DFT results

crystal & symmetry & case & theory & remark & result \\
\hline
Pd2AuGa2(100) & P4/mbm & thickness t = 7.1 Å & r²SCAN & - & vacuum work function 4.70 eV \\
IrAg2Zn5 & C2/m & neutral silver antisite on the iridium site (AgIr), supercell of 32 atoms & r2SCAN+SOC & - & density of states within about 0.4 eV of the Fermi energy 0.277 states/eV per atom \\
Cs2CdNiF6 & Fm-3m & substitutional zinc impurity at the cadmium site (ZnCd), on 1 of 4 sublattice sites & HSE & not the ground state & computed largest E_g near the Fermi energy 5.545 eV; computed E_LUMO − E_HOMO 5.545 eV; total magnetization of the cell 8 μB; maximum local spin moment 1.813 μB \\
Cd3Hg4Te7 & Cm & Ag substituting for Hg (site 2 of 4), 1 in 8 & mBEEF & doubtful: it includes the strain energy of another functional's geometry & energy of substitution 0.49 eV \\